{"formula": "MIM structure with a monoclinic HfO2(010) dielectric and TiN(001) electrodes", "case": "Hf atom (bonded to 5 O at 1.95 to 2.41 Å and 1 N at 2.19 Å; 3.2 Å from the defect's centre; 2.3 Å into the monoclinic HfO2(010) from the electrode's outer plane) at an O vacancy (4.2 Å into the monoclinic HfO2(010) from the electrode's outer plane) in a stack", "xc": "LAK ΔSCF on r2SCAN geometries", "remark": "atoms' shifts narrowly missed their lab check; one small model of the interface; the stack has a lower, rebuilt form; atoms move off their sites; a final state screened by an electron from the metal, up to 1 eV under the poorly screened one; the oxide's binding energies are probably too high", "offset of the solid's Fermi-referenced Hf 4f binding energy from the vacuum-referenced Hf 4f ionization energy of gaseous HfF4 [eV]": -8.57}